{"formula": "tetragonal P42/nmc HfO₂ with Al substituting 12.5% of the cation sites and charge-compensating vacancies on 3.12% of the O sites", "case": "lattice-matched to the polar phase's (001) plane under 0% biaxial strain, own minimum-energy orientation, cation disorder from a single Hf₂₈Al₄O₆₂ SQS", "xc": "r2SCAN+rVV10", "remark": "not checked against measurements; the tetragonal cell is distorted, and is tetragonal only on average", "shortest lattice parameter of the pseudocubic cell [Å]": 4.973, "intermediate-length cell edge in the pseudocubic setting [Å]": 5.022, "largest of the three pseudocubic cell lengths [Å]": 5.248}
{"formula": "B–O bond cleavage in B(OH)₂-OSi(OH)₃ (a borosilicate glass cluster model) by HF in aqueous solution", "case": "associative attack at 1 molar etchant, with 3 more water molecules included explicitly", "xc": "ωB97M-V/SMD//B3LYP-D4", "remark": "this method missed its lab check; the change with temperature is unreliable", "activation free energy at 80 °C (largest rise from the reactants or any earlier minimum) [kJ mol⁻¹]": 61.6, "log10 of the Eyring rate constant per bond (s⁻¹) at 80 °C and 1 M etchant": 3.7}
{"formula": "surface reaction HCl(ads) → Cl(ads) + H(ads) on Si-terminated TaSi₂(101̄2)", "xc": "optB88-vdW//rev-vdW-DF2", "remark": "the same calculation in rev-vdW-DF2 missed its lab check", "reaction barrier measured from the adsorbed reactant [eV]": 0.12, "ETS relative to the gas-phase reactant [eV]": -0.16}
{"formula": "amorphous form of InGaZnO₄", "case": "O atom (neighbours Ga at 1.98 Å (which has 4 O), In at 2.13 Å (5 O), Zn at 2.16 Å (5 O), In at 2.20 Å (5 O); 2.27 Å from the defect) at an O vacancy (charge +2; the missing O was bonded to 1 In, 2 Ga and 1 Zn; nearest metals Ga at 2.3 Å, In at 2.4 Å, Ga at 2.5 Å, Ga at 2.8 Å and Zn at 2.9 Å)", "xc": "r2SCAN with half a core hole", "remark": "such values missed their lab check; a learned potential made the glass", "oxygen K-edge absorption threshold shift ΔE relative to the same atom in the absence of the defect [eV]": 0.09, "O K-edge XANES centroid shift (same atom, with defect minus without) [eV]": 0.54}
{"formula": "amorphous 3:1:2 indium-gallium-zinc oxide", "case": "H atom (neighbours In at 1.84 Å (which has 4 O), In at 2.25 Å (3 O); nearest O at 2.70 and 2.95 Å) at an O vacancy holding one H (charge 0; as H on metal; the missing O was bonded to 3 In; nearest metals In at 2.0 Å, In at 2.2 Å, In at 2.4 Å, Zn at 3.4 Å and Zn at 3.5 Å)", "xc": "r2SCAN meta-GGA", "remark": "not checked against measurements; a learned potential made the glass; it may ionize in a larger cell; this form is never the stable one in HSE06", "isotropic hyperfine coupling a_iso(¹H) [MHz]": 62.6, "¹H HFCC (smallest-magnitude principal component) [MHz]": 55.8, "¹H A-tensor principal value (middle by absolute value) [MHz]": 56.6, "¹H A-tensor principal value (largest by absolute value) [MHz]": 75.3}
{"formula": "an O vacancy with added Cl near the interface of amorphous HfO2 on amorphous InGaZn4O7", "case": "0.2 Å into the amorphous HfO2 from interface 1", "xc": "r2SCAN meta-GGA", "remark": "one site in one model; the defect moves or rebonds away from this site; a lower structure may be missing; not checked against measurements", "Cl binding energy with EF at the valence band edge of a-InGaZn₄O₇ (free-atom reference, positive = bound) [eV]": 0.05, "Cl binding energy with EF at midgap of a-InGaZn₄O₇ (free-atom reference, positive = bound) [eV]": 0.71, "energy gain on capture of a free Cl atom (positive if bound), Fermi level at the a-InGaZn₄O₇ conduction band minimum [eV]": 1.37}
{"formula": "*CH₃CH → *CH₂CH + *H over Ru(0001)", "xc": "harmonic transition-state theory on optB88-vdW//rev-vdW-DF2", "remark": "the same calculation in rev-vdW-DF2 missed its lab check on barriers", "log₁₀ of the forward rate constant kf (s⁻¹) at 200 °C": 9.3, "log₁₀ of the forward rate constant kf (s⁻¹) at 300 °C": 9.9, "log₁₀ of the forward rate constant kf (s⁻¹) at 400 °C": 10.3, "base-10 logarithm of the per-site reverse rate constant in s⁻¹ at 300 °C and unit coverages": 7.5}
{"formula": "isolated neutral N–As atom pair", "case": "lowest-energy electronic state found", "xc": "scalar-relativistic r2SCAN", "highest occupied one-electron energy level at an internuclear separation of 0.9 Å [eV]": -4.04, "highest occupied one-electron energy level at an internuclear separation of 1 Å [eV]": -5.29, "highest occupied one-electron energy level at an internuclear separation of 1.1 Å [eV]": -6.19, "highest occupied one-electron energy level at an internuclear separation of 1.2 Å [eV]": -6.77, "highest occupied one-electron energy level at an internuclear separation of 1.3 Å [eV]": -7.15, "highest occupied one-electron energy level at an internuclear separation of 1.4 Å [eV]": -7.42}
{"formula": "nickel monoaluminide", "sg": "Pm3̄m, cubic", "case": "Zn diffusion by exchange with a vacancy, substitutional on the Al site, paired with V_Al", "xc": "RPBE on r2SCAN geometries", "remark": "not checked against measurements", "solute–vacancy binding energy (positive = attractive) [eV]": 0.08}
{"formula": "TiCl4 adsorbed on bare CoSi2(111), ending in a Si-Co-Si trilayer", "case": "coverage 0.91 per nm², intact", "xc": "r2SCAN+rVV10", "remark": "at best metastable, as a reacted form is lower in r2SCAN+rVV10", "E_def(surface) [eV]": 0.25, "distortion energy of the adsorbate, E_dist,ads [eV]": 2.69, "adsorbate-slab interaction energy, excluding deformation energies [eV]": -4.11, "non-local dispersion part of the adsorption energy [eV]": -0.58, "change in zero-point vibrational energy on adsorption [eV]": 0.01, "harmonic wavenumber of the highest-frequency adsorbate mode [cm-1]": 447}
{"formula": "amorphous In-Ga-Zn oxide (In:Ga:Zn = 4:1:1)", "case": "Ga atom (bonded to 4 O; 2.37 Å from the defect) at interstitial H (charge -1; as a hydroxyl; nearest metals Ga at 2.4 Å, In at 2.6 Å, In at 2.7 Å, In at 2.8 Å and In at 3.2 Å)", "xc": "LAK on r2SCAN geometries", "remark": "such values missed their lab check; a learned potential made the glass; metals trap two of the electrons, and in HSE06 such forms are almost never as stable as charge +1; includes a lasting rearrangement of the glass; the sign means little, as η is near 1", "NQCC C_Q for Ga-71 [MHz]": -18.3}
{"formula": "4H-carborundum", "sg": "P6₃mc, hexagonal", "case": "Al interstitial (Alᵢ)", "xc": "r2SCAN with HSE06 band edges", "remark": "a lower state may be missing; a further charge may be stable", "most positive stable charge state [e]": 3, "lowest stable net charge [e]": 1}